First-principles data

1. hexagonal Al$_3$TiZr$_2$ [P6$_3$/mmc, hexagonal], $\mathrm{Zr_{Al}}^{0}$, 36-atom cell, μ$_i$ = μ$_i$(pure element): MACE-MPA-0 (machine-learned potential) defect formation enthalpy ΔH$_f$ 1.38 eV